Simulation summary

compound, space group, method, result, measured
ScNiZn, Cmcm, r²SCAN, density 6.13 g/cm³; energy above competing phases -14 meV/atom; cohesive energy 3.86 eV/atom; states at Fermi level 0.57 per eV per atom, -
chalcopyrite ZnSiP2, I-42d, r²SCAN, density 3.41 g/cm³; energy above competing phases -156 meV/atom; cohesive energy 3.63 eV/atom, "density = 3.35 g/cm³ (298 K, pycnometry)"